DFT results

compound; symmetry; functional; remark; electron effective mass m* [m_0]
In2AsPSe8; P1; r2SCAN+D3(BJ); -; 0.57
ZnIr2Te4; Fd-3m; PBEsol; -; 0.29
Sc2SbAsSe6; Pm; HSE06; -; 0.76
In2Ga5P7; R3m; PBEsol; -; 0.16
ZnPSe2S; P-1; r2SCAN+D3(BJ); -; 0.24
Cd6SeTe5; R3; r2SCAN; -; 0.09
PdTeO3; P21/m; rVV10; -; 0.71
PtSiS; Pca21; r2SCAN; -; 0.27
Rb2ZrBr5I; I4mm; PBEsol; -; 1.27
Sc2Tl2SSe3; P3m1; PBEsol; -; 0.88
NaGeAs; R3m; N12; -; 0.25
Y3CuO6; P-1; r2SCAN+D3(BJ)-ATM; -; 2.05
Sr4ZnO5; I4/mmm; PBEsol; -; 0.41
Sc2YAl2N5; R-3m; HSE06; -; 0.33
GaB3As3Sb; P3m1; r2SCAN; doubtful: the gap is so narrow that the bands may be inverted; 0.28
AgInSiSe4; I-4; r2SCAN+D3(BJ); -; 0.20
Zn3GaAlO6; R3m; HISS; -; 0.33
Cu2ThBr6; P-31m; HSE06+D3(BJ); -; 0.45
Cs2CdO2; I4/mmm; r2SCAN; -; 0.67
CsTlHfF6; P312; r2SCAN; -; 1.27
Ge4SnSe3Te2; R3m; r2SCAN; -; 0.25
SrPb2SnTe4; P2/m; HSE06; doubtful; 0.14
Pb6SSe3Te2; C2/m; r2SCAN; doubtful; 0.17
Na2HgTe2; I4/mmm; rMGGAC; -; 0.32
CdBeSSe; P-4m2; r2SCAN+D4; -; 0.21
Rb2Cs2HgP2; R-3m; r2SCAN; -; 0.30
KHSe; R3m; mTASK; -; 0.87
Al2WO6; P-31m; r2SCAN; -; 1.72
BeHgZnSe3; Imm2; PBEsol; -; 0.08
CaYCuS3; C2/m; r2SCAN+D3(BJ)-ATM; -; 0.40
Sr2Si2As3P; C2; PBEsol; doubtful; 0.38
CaGa2Te4; P-42m; LDA; -; 0.14